- AgF4Sr in No. 88: DFT-HSE06 calculated smallest direct gap 3.13 eV
- RbLiTeCl6 in P312: DFT-HSE06 calculated smallest direct gap 3.88 eV, calculated E_g^SOC 3.49 eV, calculated E_g^dir (with SOC) 3.50 eV
- Sr4GeN4 in P21/c: DFT-HSE06 calculated smallest direct gap 1.84 eV, calculated E_g^SOC 1.82 eV
- TlCr3O8 in C2/m: r²SCAN+U calculated smallest direct gap 1.94 eV, calculated E_g^SOC 1.88 eV
- AgCl6Sb in No. 84: r²SCAN+rVV10 calculated smallest direct gap 1.58 eV, calculated E_g^SOC 1.45 eV
- Ag2Cs3F9Pd in No. 164: DFT-r2SCAN calculated smallest direct gap 0.19 eV
- C5H6NO3P in No. 33: DFT-HSE06 calculated smallest direct gap 4.74 eV, calculated E_g^SOC 4.71 eV
- Mn2O6SnTi in No. 146: r²SCAN+U calculated smallest direct gap 2.38 eV, calculated E_g^SOC 2.17 eV